{"formula": "CuAlTe2", "sg": "I-42d", "case": "(112) surface", "xc": "r²SCAN+rVV10", "remark": "may be polar", "surface energy per unit area [J m⁻²]": 0.62}
{"formula": "LaTiN2", "sg": "P4/nmm", "case": "(102) surface", "xc": "r2SCAN", "surface energy per unit area [J m⁻²]": 1.25}
{"formula": "Ta₄MoFe intermetallic", "sg": "P4/mmm", "case": "(102) slab", "xc": "r2SCAN", "surface energy per unit area [J m⁻²]": 2.96}
{"formula": "TaNi₄Be intermetallic", "sg": "R3m", "case": "(11-20) slab, spin polarization neglected", "xc": "r2SCAN", "surface energy per unit area [J m⁻²]": 2.68}